DFT results

| Crystal | Space group | System | Functional | Volume per atom [Å^3/atom] |
|---|---|---|---|---|
| CdZn3Se3Te | P3m1 | +0.75% uniaxial strain along [11-20] | HSE | 26.0 |
| ZnGaAlS2O2 | C2 | - | GGA-PBEsol | 16.2 |
| ZrIrRhIn | I-4m2 | - | MACE-MPA-0 (machine-learned potential) | 17.3 |
| monoclinic B4N2AsP | Pm | at 4.5 gigapascals | r²SCAN | 8.9 |
| monoclinic LaLu2Y3Bi6 | C2/m | - | HSE | 31.8 |
| trigonal AlAgSeS | P3m1 | - | SevenNet-0 (machine-learned potential) | 20.3 |
| monoclinic MgHgSe2 | C2/m | - | SG4 | 23.7 |
| trigonal Zn2OCl2 | P-3m1 | - | rVV10 | 16.4 |